matlockite (lead chlorofluoride) by r2SCAN => E_form -2.04 eV atom⁻¹ [experimental value: formation enthalpy -534.7 kJ/mol, or -1.847 eV/atom (298 K)]
TbZrPt6 [P4/mmm] by PBEsol => ρ(300 K) for 8 nm × 8 nm wire 24.0 μΩ cm
KAg3Zn2 [P6/mmm, #191] by r2SCAN => atomic volume 20.6 Å^3/atom
CuHgMn2O6 [P-1, #2] by r2SCAN+U => frequency of the lowest Γ-point optical mode 52 cm-1
cubic zirconium vanadate [Pa-3, #205], gap: HSE06, wavelength: 248, thickness: 500 by r2SCAN+U => theoretical Kane parameter E_p for the transition across the lowest direct bandgap 0.00 eV
Zr3Ge2(111) slab [P4/mbm, #127] by r2SCAN => surface energy σ 1.88 J/m2
BaNiTeO6 [P312, #149] by r2SCAN+U => incompressibility 106 GPa
ZnInSbTe [R3m, #160] by phonons at Γ and the response to a field (r2SCAN+rVV10) => AMSET input static dielectric constant ε_0 13.4, ħω_po 22 meV
ordered Cd0.5Zn0.5SiP2 [I-4, #82] by HSE06 => magnetic moment per atom 0.00 μB/atom
Sc3SnB [Pm-3m, #221] by PBEsol => bulk resistivity at room temperature 57.6 μΩ cm
KLiS [P4/nmm] by AMSET (on HSE06's bands) => μ_e in the photodiode 41.0 cm² V⁻¹ s⁻¹, photodiode hole mobility μ_h 4.8 cm² V⁻¹ s⁻¹
Nb4SiC3 MAX phase(10-12) slab by r2SCAN+rVV10 => surface energy σ 2.50 J/m2
ordered Mg0.5Hg0.5Te [R3m, #160], wavelength: 355, thickness: 2000, diameter: 80, bias: 5, gap: HSE06, bands: hse06 by HSE06, with r2SCAN's spin-orbit correction => theoretical photodiode band gap 0.75 eV
ordered Ba0.25Sr0.75O [Cmmm, #65] by r2SCAN => atomic volume 18.2 Å^3/atom
Mg3Pt2Hg [P4/mmm] by r2SCAN => magnetic moment per atom 0.00 μB/atom
Nb6SiC3 [P21/m, #11] by r2SCAN => E_form -0.53 eV atom⁻¹